Simulation summary

free-standing (110) slab of monoclinic (P21/c) HfO2 with 8 cation layers, with 1 HF taken up on each face per 38 Å² cell by one-shot HSE06 on r2SCAN+rVV10 orbitals and geometries (remark: not checked against measurements; sensitive to the arrangement of H) -> Δ(E_vac − E_VBM) relative to the bare film (bulk VBM, mean of the two faces) 1.56 eV